{"formula": "LaCo3CuC", "sg": "P6/mmm", "xc": "DFT (r2SCAN)", "density of states within about 0.4 eV of the Fermi level [states/eV per atom]": 0.708}